Calculated properties

transition-state theory on ωB97M-V//r²SCAN+rVV10 gives the reaction O-H* + HfCp(NMe2)3 → O-Hf(C5H5)(NMe2)2* + HNMe2 (HfCp(NMe2)3 = (cyclopentadienyl)tris(dimethylamido)hafnium) at a full inhibitor layer of 2,2,6,6-tetramethyl-3,5-heptanedione (enol) (bound by Hthd + OH* → C11H19O2* + H2O; 1.7 per nm²), less one molecule per cell, on amorphous HfO2 with 6.7 OH per nm² (1.19 nm² cell, gas at 10 Pa) (remark: not checked against measurements; one patch of a glass that a learned potential made; with estimated vibrations) a log₁₀ of the net reaction rate per surface site (s⁻¹) at 150 °C, side reactions ignored of 4.1, a log₁₀ of the net reaction rate per surface site (s⁻¹) at 250 °C, side reactions ignored of 4.1 and a log₁₀ of the net reaction rate per surface site (s⁻¹) at 350 °C, side reactions ignored of 3.8.
transition-state theory on rev-vdW-DF2//r²SCAN+rVV10 gives the reaction HBpin → B(pin)* + H* (HBpin = pinacolborane) on clean Ru(0001) (cell footprint 1.01 nm², gas pressure set to 10 Pa) (remark: this method missed its lab check on sticking probabilities; a higher saddle may lie on the way) a log kb (base 10, backward reaction, s⁻¹) at 250 °C of 11.7 and a log10 of the fraction of impinging molecules that react at 250 °C of 0.0.
r2SCAN meta-GGA predicts that an In atom (bonded to 5 O; 3.32 Å from the defect) at interstitial H (charge -1; as H on metal; nearest metals Ga at 1.6 Å, In at 2.5 Å, Zn at 3.3 Å, Zn at 3.3 Å and In at 3.3 Å) in amorphous multicomponent oxide with In, Ga and Zn cations in a mole ratio of 2:2:1 (remark: not checked against measurements; a learned potential made the glass; usually not the lowest form at this charge; without the cell's charged background, about 0.2 eV higher per unit of positive charge; with the core hole its sign may differ) has an initial-state ΔBE(In 1s) vs. the In mean in the defect-free film of -0.33 eV and a ΔEB(In 1s, initial state) with respect to the same site in the defect-free cell of -0.10 eV.
transition-state theory on rev-vdW-DF2//r²SCAN+rVV10 gives the reaction PH3(g) → PH2* + H* (dissociative adsorption) at two atoms of one trimer (bare As and bare As) on (111)B-oriented GaAs with a clean 2×2 surface (1.66 nm² simulation cell) (remark: r2SCAN+rVV10 missed its lab check on barriers) a lg(r/s⁻¹) per free surface site, gas → TS, 1 Torr, 400 °C of -6.6, a lg(r/s⁻¹) per free surface site, gas → TS, 1 Torr, 550 °C of -4.8, a lg(r/s⁻¹) per free surface site, gas → TS, 1 Torr, 700 °C of -3.5 and a log10 of the rate coefficient in s⁻¹ for crossing the barrier out of the adsorbed state at 400 °C of 1.4.
r²SCAN+rVV10 predicts that the reaction acetone → C3H5O* + H* (by C-H scission) on bare W(110) (1.13 nm² cell) has a C–H separation at the saddle point for the bond that breaks of 1.50 angstrom, a TS imaginary frequency (lower bound) of 965 cm⁻¹ and a ZPE contribution to the energy of the transition state measured from the separated reactants of -0.12 eV.
r2SCAN meta-GGA predicts that wurtzite-structure Al0.67Sc0.33N with 8.33% of its cation sites occupied by Y ((0001) film, biaxial strain ε = +3%, one quasi-random cation arrangement in an Al28Sc16Y4N48 cell) (remark: not checked against measurements) has a longitudinal acoustic velocity along c (open circuit) of 7.95 km s⁻¹.
ωB97M-V//ωB97X-D3(BJ) gives the gas-phase protolysis SiHCl3 + (CH3)3CNH2 → SiCl3NHC(CH3)3 + H2 an Eckart transmission coefficient for the highest-energy transition state at 100 °C of 7.3, an Eckart transmission coefficient for the highest-energy transition state at 200 °C of 2.9, an Eckart transmission coefficient for the highest-energy transition state at 300 °C of 2 and an Eckart transmission coefficient for the highest-energy transition state at 400 °C of 1.6.
PBEsol on r²SCAN geometries predicts that the model's only O atom bonded to one W and one Zr in the orthorhombic Hf0.5Zr0.5O2 in a stack of Hf0.5Zr0.5O2 (orthorhombic) between two W(001) contacts (remark: atoms' shifts narrowly missed their lab check; one small model of the interface; the shift's zero is unsure by a few tenths of an eV) has an initial-state O 1s binding-energy shift (relative to the mean line 3 to 5.5 Å from the metal in the orthorhombic Hf0.5Zr0.5O2) of 0.22 eV.
r²SCAN+rVV10 gives the reaction Si-CH3 + NH3 → Si-NH2 + CH4 of one molecule with one Si-CH3 bond in hydrogenated amorphous silicon carbonitride (SiCN:H) with 39% H (modelled as Si36N22C28H54) (at one 1.87 Å bond picked as typical, with the attacked Si bonded to 2 N and 2 C, and the leaving C to 3 H and 1 Si at angles of 107°, 111° and 115° to the bond, with the molecule beside it, before it reacts) (remark: the glass is a bond-switching model; other bonds change too) a net atomic charge on the attacked Si (Bader) of 2.91 e, a q_Bader(leaving C) of -0.69 e, a Bader charge of the nitrogen from the molecule of -1.37 e and an AIM charge on the hydrogen atom being transferred of 0.46 e.
r2SCAN meta-GGA gives the Mg_Si-O_i complex in 4H-SiC (4H polytype, charge 0, Cs symmetry, local vibrational mode: the only one, mainly a stretch of C-O) a change in harmonic vibrational frequency upon ¹⁸O labeling of the ¹⁶O atom of the defect of -31.2 cm⁻¹ and a harmonic wavenumber shift on replacing ¹²C with ¹³C at a neighboring site 1.32 Å from the defect O atom of -27.7 cm⁻¹.
HSE06 hybrid DFT predicts that FeB-type YNi (space group Pnma) (r²SCAN geometry, b < c < a setting) has an average carrier speed at the Fermi level of 4.91 ×10⁵ m/s.
scalar-relativistic ωB97M-V predicts that the copper–rhodium neutral-atom pair in isolation (lowest state found, E(AB) − E(A) − E(B)) (remark: not checked against measurements) has a pair interaction energy at an interatomic distance of 1.3 Å of 29.60 eV, a pair interaction energy at an interatomic distance of 1.4 Å of 17.97 eV, a pair interaction energy at an interatomic distance of 1.5 Å of 10.67 eV, a pair interaction energy at an interatomic distance of 1.6 Å of 6.051 eV, a pair interaction energy at an interatomic distance of 1.8 Å of 1.080 eV and a pair interaction energy at an interatomic distance of 2 Å of -1.098 eV.
PBEsol on rescaled r²SCAN geometries gives a pair of C atoms occupying interstitial sites in Ir (space group Fm-3m) (supercell of 108 sites, d(C–C) = 4.71 Å, no host neighbors in common, CN(C–Ir) = 6 each) (remark: not checked against measurements; may not be converged with the k-mesh) an Eb (positive if bound) of -0.037 eV.
RPBE predicts that Ir 6-atom cluster supported on TiN(111) with a complete NH layer occupying the next layer of N sites (adsorbed without reacting with the surface) (remark: the same calculation in r2SCAN+rVV10 missed its lab check; a lower flat form between the capping groups may have been missed; a larger cell may hold a lower, longer shape; an idealized termination) has an energy of the heaped or upright form less the flat-lying form of -1.10 eV.
r²SCAN+rVV10 predicts that ZrO2 in the polar orthorhombic Pca2_1 structure with Ge replacing 6.25% of the cations, the dopants filling adjacent (001) cation planes of the polar phase in turn (stress-free Zr30Ge2O64 cell, monodomain, 1 = long axis, 3 = polarization direction with fluorite as the nonpolar reference) (remark: not checked against measurements) has a piezoelectric stress coefficient e33 of -1.83 C/m2, a piezoelectric stress coefficient e31 of -2.16 C/m2, a piezoelectric stress coefficient e32 of -3.14 C/m2, a piezoelectric stress coefficient e15 of -0.93 C/m2 and a piezoelectric stress coefficient e24 of 0.75 C/m2.
G0W0@r²SCAN + r²SCAN relaxation energies predicts that Ge_Ba in rhombohedral BaTiO3 (remark: the host's gap is unsure; not converged with the cell's size; not checked against measurements) has a (2+/0) CTL above the VBM of 1.73 eV.
r²SCAN+rVV10//rev-vdW-DF2 gives an adlayer of atomic C on Si-terminated CoSi2(111) (1.12 nm² cell) (remark: not checked against measurements; the surface itself rearranges) a ΔEf per adsorbate at 0.9 nm^-2 vs. CH4(g) and H2(g), mean of 3.01 eV, a ΔEf per adsorbate at 9.9 nm^-2 vs. CH4(g) and H2(g), mean of 2.61 eV and a ΔEf per adsorbate at 13.5 nm^-2 vs. CH4(g) and H2(g), mean of 2.73 eV.
DFT (PBEsol) gives LuNiGe3 (space group Cmmm) (structure optimized with r2SCAN, axes chosen so that b > a > c) a G/A (ballistic) across (111) of 0.430 ×10¹⁵ S/m².
LDA on r²SCAN+rVV10 geometries predicts that a free-standing (111) film of 5 cation layers cut from polar orthorhombic (Pca21) ZrO2 (polar axis c, with 2 H2O taken up on each face per 46 Å² cell) (remark: not checked against measurements; it may have no barrier to the lower form; sensitive to the arrangement of H; only metastable) has a vacuum level (VL) offset of the +P face with respect to the −P face of -1.16 eV.
HSE06 ΔSCF on r²SCAN geometries predicts that an O atom (of a hydroxyl; neighbours In at 2.18 Å (which has 6 O), In at 2.24 Å (6 O), In at 2.61 Å (5 O); H at 0.975 Å; 0.97 Å from the defect) at interstitial H (charge -1; as a hydroxyl; nearest metals In at 2.4 Å, In at 2.5 Å, Ga at 2.8 Å, In at 2.9 Å and In at 3.0 Å) in amorphous In-Ga oxide (In:Ga = 1:1) (remark: a learned potential made the glass; it may ionize in a larger cell; metals trap two of the electrons, and in HSE06 such forms are almost never as stable as charge +1; includes a lasting rearrangement of the glass; without the cell's charged background, about 0.2 eV higher per unit of positive charge) has a ΔEB(O 1s) with respect to the pristine-film O average of 0.72 eV.
B2GP-PLYP-D3(BJ)//ωB97X-D3(BJ) predicts that dissociative electron ionisation of isolated Sn(OAc) (products: Sn⁺, OAc, 2 e⁻) (remark: not checked against measurements) has a thermochemical threshold at 0 K of 11.12 eV.
LAK gives a Ti vacancy in a stack of monoclinic ZrO2(010) between TiN(001) electrodes (interface 1, electrode-side interfacial plane, coordination 5 N + 1 O, 9.2×10^13 cm^-2) (remark: one site in one model; includes a wider rearrangement of the stack; not checked against measurements) a formation energy at the electrode's Fermi level (against hcp Ti) of 3.15 eV.
ωB97M-V//ωB97X-D3(BJ) gives gaseous IrCp(NCMe) (name: (acetonitrile)(cyclopentadienyl)iridium) a ΔE_relax (cation, neutral geometry → cation geometry) of -0.26 eV.
LC-ωPBE-D3(BJ)/SMD//B3LYP-D4 with no outer waters and a literature proton hydration energy predicts that the loss of H⁺ from H2O2 to give HO2⁻ in water (ligand, in any protonation state: peroxide) (remark: the same calculation in ωB97M-V/SMD missed its lab check; the method's mean absolute error on like measurements is 3.8 log units) has a pK_a at 25 °C of 19.8.
r²SCAN+rVV10 gives the reaction Hf(NMe2)4 → Hf(NMe2)3* + NMe2* (Hf(NMe2)4 = tetrakis(dimethylamido)hafnium) at a full inhibitor layer of 3-hexyne (bound by hexyne → C6H9* + ½ H2; 3.4 per nm²), less one molecule per cell, on clean Co(0001) (1.47 nm² periodic slab model) (remark: not checked against measurements; from a constrained structure, not a true saddle) an energy of the transition state with respect to the separated reactants of 1.21 eV and a barrier height measured from the adsorbed state of 2.10 eV.
RPBE//rev-vdW-DF2 gives C2 adsorbed on Si-terminated ZrSi2(021) (axes c < a < b) (remark: the same calculation in rev-vdW-DF2 missed its lab check) an E_f (vs. CH4(g), H2(g)) of 3.90 eV.
ωB97X-D3(BJ) gives gaseous SeO2Cl⁺ (singlet, rearranged, cation of: chlorodioxoselenium) an ω_harm (mode 1 of 6, numbered by increasing wavenumber) of 122 cm⁻¹, an ω_harm (mode 2 of 6, numbered by increasing wavenumber) of 162 cm⁻¹, an ω_harm (mode 3 of 6, numbered by increasing wavenumber) of 317 cm⁻¹, an ω_harm (mode 4 of 6, numbered by increasing wavenumber) of 683 cm⁻¹, an ω_harm (mode 5 of 6, numbered by increasing wavenumber) of 859 cm⁻¹ and an ω_harm (mode 6 of 6, numbered by increasing wavenumber) of 1151 cm⁻¹.
RPBE//rev-vdW-DF2 gives P adlayer on the mixed Al/Co-terminated CoAl(110) surface (periodic surface cell of 0.91 square nanometres) (remark: not checked against measurements) a ΔEf per adsorbate at 15.4 nm^-2 vs. PH3(g) and H2(g), mean of -0.49 eV and a ΔEf per adsorbate at 17.6 nm^-2 vs. PH3(g) and H2(g), mean of -0.40 eV.
DFT (PBEsol) gives KAu5 (space group P6/mmm) (r2SCAN-relaxed structure) an average carrier speed at the Fermi level of 10.3 ×10⁵ m/s.
PBE0-D3(BJ)//ωB97X-D3(BJ) gives the gas-phase dissociative ionization e⁻ + SbCl3(NH3) → SbCl3 + NH3⁺ + 2 e⁻ (remark: not checked against measurements) a thermochemical threshold at 0 K of 10.45 eV.
HISS gives a vacancy of O in α-Al2O3 (space group R-3c) (net spin 1 μB at charge +1 and 0 μB at charge 0) (remark: such values missed their lab check) an E_rel (q = +1, from the q = 0 geometry) of 1.79 eV, a Huang–Rhys S of the final charge state +1 after a vertical transition at the geometry of charge state 0 of 28, an effective phonon frequency ħΩ for charge state +1 in the +1/0 configuration coordinate diagram of 57 meV, an E_rel (q = 0, from the q = +1 geometry) of 1.70 eV, a Huang–Rhys S of the final charge state 0 after a vertical transition at the geometry of charge state +1 of 27 and an effective phonon frequency ħΩ for charge state 0 in the +1/0 configuration coordinate diagram of 55 meV.
ωB97M-V//ωB97X-D3(BJ) gives the AsH2AsH⁻ + H dissociation channel of isolated As2H4⁻ (parent molecule: diarsane) (remark: not checked against measurements) a dissociation energy at 0 K of 1.58 eV.